{"formula": "SnGe14Si", "sg": "P3m1", "xc": "DFT (PBEsol)", "computed electronic band gap [eV]": 0.00}
{"formula": "CsMg2Cu2As3", "sg": "Pmmm", "case": "at 1.5 GPa", "xc": "hybrid DFT (HSE06)", "computed electronic band gap [eV]": 0.00}
{"formula": "tetragonal Co8Pt", "sg": "I4/mmm", "xc": "WC", "computed electronic band gap [eV]": 0.00}
{"formula": "tetragonal FeAu9Cu2", "sg": "P4/mmm", "xc": "DFT (r2SCAN)", "computed electronic band gap [eV]": 0.00}
{"formula": "hexagonal Pt2Si3", "sg": "P63/mmc", "case": "at 8 GPa", "xc": "M06-SX", "computed electronic band gap [eV]": 0.00}
{"formula": "monoclinic AlGa3S4Cl4", "sg": "Cm", "xc": "GW (G0W0 from r²SCAN)", "computed electronic band gap [eV]": 5.63}
{"formula": "orthorhombic Zr4VMo5Ir2", "sg": "Amm2", "case": "sheared by +2.4% between the [100] and [001] axes", "xc": "PBEsol+DMFT", "computed electronic band gap [eV]": 0.00}
{"formula": "Cr2CN", "sg": "Pmma", "xc": "TPSS", "computed electronic band gap [eV]": 0.00}
{"formula": "TiRu3", "sg": "Pm-3m", "xc": "HISS", "computed electronic band gap [eV]": 0.00}
{"formula": "orthorhombic molybdenum diarsenide", "sg": "Cmc21", "case": "at 3 GPa", "xc": "hybrid DFT (HSE06)", "computed electronic band gap [eV]": 0.00, "experiment": "MoAs2 (C2/m) at ambient pressure: band gap 0 eV (a metal, no gap)"}
{"formula": "Pd3S", "sg": "Cmcm", "case": "+3% uniaxial strain along [100]", "xc": "hybrid DFT (HSE06)", "computed electronic band gap [eV]": 0.00}
{"formula": "TiBr2Cl", "sg": "Ama2", "xc": "hybrid DFT (HSE06)", "computed electronic band gap [eV]": 0.00}